Formula; Case; Method; Remark; Initial-state O 1s core-level shift (CLS) from the mean O binding energy in the defect-free film [eV]; Initial-state O 1s core-level shift (CLS) from the same atom's binding energy in the pristine structure [eV]
non-crystalline InGaZnO4; "O atom (bonded to 1 In and 3 Zn; 3.30 Å from the defect) at interstitial H (charge -1; as a hydroxyl; nearest metals Zn at 2.4 Å, Zn at 2.6 Å, In at 2.8 Å, In at 2.8 Å and In at 2.9 Å)"; r2SCAN; "not checked against measurements; a learned potential made the glass; it may ionize in a larger cell; metals trap two of the electrons, and in HSE06 such forms are almost never as stable as charge +1; without the cell's charged background, about 0.2 eV higher per unit of positive charge; with the core hole its sign may differ"; -0.01; -0.21